Computed values

We ran WC on MoNb3Hf2C4 (P3m1) (remark: doubtful: the average over energy may be far from the value at the Fermi level itself, and can even change the other way) and found that its mean density of states in a window of roughly ±0.2 eV centred on EF is 0.712 states/eV per atom.
We ran r2SCAN on Ca2MgPt4Ge3 (P-4m2) (-3% biaxial strain in the (110) plane, other dimensions held) and found that its mean density of states in a window of roughly ±0.2 eV centred on EF is 0.492 states/eV per atom, its strain-induced change in total energy is 27.76 meV per atom and its mean in-plane normal stress in the tension-positive convention is -8.472 GPa.
We ran r2SCAN on Pd3Co3Fe (Imm2) (P = 8 GPa) (remark: doubtful: the cell's symmetry or starting geometry may have kept it from a lower structure) and found that its mean density of states in a window of roughly ±0.2 eV centred on EF is 0.654 states/eV per atom, its spin polarization near the Fermi level is -61.55 % and its largest single-site spin moment (m_max) is 3.109 μB.
When Y3RuSn3Ge2 (P-62m) (+1.5% uniaxial strain along [1-100]) is calculated with PBEsol, the mean density of states in a window of roughly ±0.2 eV centred on EF is 0.518 states/eV per atom, the strain-induced change in total energy is -1.205 meV per atom and the uniaxial normal stress (compression negative) is -0.607 GPa.
We ran LAK on TiVGe2 (Pmm2) (+3% biaxial strain in the (100) plane) and found that its mean density of states in a window of roughly ±0.2 eV centred on EF is 0.616 states/eV per atom and its mean Fermi velocity ⟨vF⟩ is 4.438 10⁵ m/s.
When B5N3As2 (Cm) ((001) biaxial strain, ε∥ = +2%, ε⊥ = 0) is calculated with PBEsol, the mean density of states in a window of roughly ±0.2 eV centred on EF is 0.018 states/eV per atom, the strain-induced change in total energy is 10.80 meV per atom and the mean in-plane normal stress in the tension-positive convention is 9.932 GPa.
We ran LDA on AgCaSb (P-6m2) and found that its mean density of states in a window of roughly ±0.2 eV centred on EF is 0.187 states/eV per atom.
We ran WC on infinite-layer CuCaO2 and found that its mean density of states in a window of roughly ±0.2 eV centred on EF is 0.176 states/eV per atom and its mean Fermi velocity ⟨vF⟩ is 6.687 10⁵ m/s.